Calculated properties

LaRuIn5 [P4/mmm] was studied in r²SCAN, where its ΔE$_{f}$ equals -0.43 eV per atom.
Within PBEsol's harmonic phonons, and in part a learned potential's expansion of a structure that it relaxed and DFT didn't, SrCaF$_{4}$ [P4/mmm] is found to have a zero-point vibrational correction to E$_{g}$ of -743 meV, a band gap renormalization at 300 K relative to the static lattice of -1047 meV and a bandgap temperature coefficient dE_g/dT at 300 K of -1.850 meV/K.
V5Si [Cmmm] was studied in GGA-PBEsol, where its volume per atom equals 12.8 Å³ per atom.
A S interstitial defect in Zr$_{3}$GeN$_{2}$ [P6$_{3}$/mmc] was studied in r²SCAN (remark: with one Ge atom pushed out of its site), where its volume occupied by a single inserted S atom equals 11.4 Å^3.
an Ag$_{2}$In$_{3}$(01$\bar{1}$2) slab [P$\bar{3}$m1] was studied in r²SCAN, where its surface energy equals 0.43 J m⁻².
Sn$_{5}$SbTe$_{4}$ [I4/mmm] was studied in r²SCAN, where its volumetric mass density equals 6.46 g/cm³, its ΔE vs. competing phases equals 26 meV per atom, its cohesive energy E$_{c}$ equals 2.98 eV per atom and its N(E$_{F}$) equals 0.24 per eV per atom.
Ba$_{2}$GeSe$_{4}$ [P2$_{1}$/m] was studied in r2SCAN+rVV10, where its ΔE$_{f}$ equals -1.60 eV per atom.
TiAsTe [Immm] was studied in GGA-PBEsol, where its net spin moment equals 0.00 μB/atom.
Within r²SCAN, Ruddlesden-Popper Ba$_{2}$SnO$_{4}$ is found to have a bulk modulus B of 110 GPa.
Sn3WO6 [R-3] (carriers: electrons) was studied in HSE06 with spin-orbit coupling where it matters, over all directions, where its average electron effective mass equals 0.89 m0.
CaH2P2O7 [C2/c] was studied in r²SCAN, where its volume per atom equals 11.9 Å³ per atom.
Ni$_{3}$Si$_{4}$ [C2/m] (slab: large) was studied in r²SCAN (remark: −0.44 eV and +0.16 eV on other faces), where its E$_{ads}$(N) from r2SCAN equals -0.36 eV.
A neutral O monovacancy in NaBa$_{3}$Ir$_{2}$O$_{9}$ [P6$_{3}$/mmc] (in the oxygen-rich limit) was studied in r²SCAN, where its defect formation enthalpy ΔH$_{f}$ equals 2.58 eV.
Within r2SCAN+rVV10, Ga$_{8}$As$_{7}$N [F$\bar{4}$3m] is found to have a rigidity modulus of 47 GPa and a Young's modulus (Y) of 118 GPa.
Within r2SCAN+U, Cr$_{8}$Hf$_{7}$WF$_{48}$ [I4/mmm] (remark: the magnetic order is undecided) is found to have a maximum local moment m$_{max}$ of 3.17 Bohr magnetons, a saturation magnetisation μ_0M_s of 0.15 T and a lowest energy among non-FM spin configurations, referenced to FM of -7 meV per magnetic atom.
Within PET-MAD, in a cluster expansion on structures that the potential relaxed and DFT didn't, Cu$_{2}$HgSiSeS$_{3}$ [Cm] (pair: Cu Hg) is found to have an order–disorder transition temperature from an MLIP-based cluster expansion of 1310 K, a fraction of antisite defects at 1000 K (ML potential cluster expansion) of 15.2 % and an ordering energy from an MLIP-based cluster expansion of 27 meV per atom.
ThSc$_{2}$Co [Cmcm] was studied in r2SCAN+rVV10, where its weighted surface energy γ̄ (Wulff shape) equals 1.421 J m⁻², its area fraction of the dominant facet family in the Wulff shape equals 22 %, its ECS flatness equals 1.08, its elongation of the Wulff shape equals 1.14, its particle sphericity from the Wulff construction equals 0.94 and its ΔE$_{f}$ (5 nm particle) equals 0.144 eV per atom.
Within r2SCAN+rVV10, SrNiTeO$_{6}$ [P312] is found to have a volumetric mass density of 5.23 g/cm³, a ΔE vs. competing phases of -45 meV per atom and a cohesive energy E$_{c}$ of 4.65 eV per atom.
Within GGA-PBEsol, a ThRu$_{2}$B$_{2}$(110) slab [Fddd] is found to have a work function of 4.51 eV.
Within r²SCAN, a pseudocubic Si$_{3}$P$_{4}$(100) slab [P$\bar{4}$3m] is found to have an ionization energy of 5.34 eV.
Within r²SCAN, Hf$_{2}$Al$_{3}$C$_{4}$ [P6$_{3}$/mmc] is found to have a net spin moment of 0.00 μB/atom.
A H interstitial defect in Sc$_{5}$Pd$_{3}$ [P6$_{3}$/mcm] was studied in r²SCAN, where its E$_{b}$ of one added H atom equals 0.84 eV, its volume occupied by a single inserted H atom equals -0.6 Å^3 and its change in the cell's net magnetic moment due to a single hydrogen interstitial equals 0.00 Bohr magnetons.
Within r²SCAN, MgHgO2 [R-3m] is found to have a volumetric mass density of 8.00 g/cm³ and a cohesive energy E$_{c}$ of 3.65 eV per atom.
Within HSE, Ti15SiO32 [P1] is found to have a calculated band gap of 3.89 eV.
a TiNi$_{6}$Zn$_{5}$(310) slab [Cmmm] (NM calculation) was studied in r²SCAN, where its surface energy equals 1.91 J m⁻².
Co$_{10}$GeB$_{3}$ [Fm$\bar{3}$m] was studied in r²SCAN, where its maximum local moment m$_{max}$ equals 1.65 Bohr magnetons, its saturation magnetisation μ_0M_s equals 0.99 T, its spin polarization ratio at the Fermi energy (absolute value) equals 73 % and its lowest energy among non-FM spin configurations, referenced to FM equals 54 meV per magnetic atom.
Within r²SCAN, Cs$_{2}$O$_{2}$ [Immm] is found to have a net spin moment of 0.00 μB/atom.
Within r²SCAN, KBiS2 [R-3m] is found to have a ΔE$_{f}$ of -0.94 eV per atom.
sulvanite Cu$_{3}$NbS$_{4}$ [P$\bar{4}$3m] was studied in derived from a search for surface states (r2SCAN+rVV10), where its surface-to-bulk band gap ratio (semilocal DFT) equals 88 %.
an AgAlO$_{2}$(10$\bar{1}$0) slab [P6$_{3}$/mmc] was studied in the study of adsorption in HSE06+D4 (starting from r2SCAN's structures), where its hydrogen adsorption energy E$_{ads}$ at the HSE06-D4 level equals 0.547 eV.
Within r²SCAN, a neutral Cu monovacancy in NaBa$_{2}$Cu$_{3}$S$_{5}$ [C2/m] is found to have a vacancy-induced change in total magnetic moment of 0.00 Bohr magnetons.
Na6MnTe4 [P63mc] was studied in r2SCAN+rVV10, where its calculated band gap equals 2.27 eV.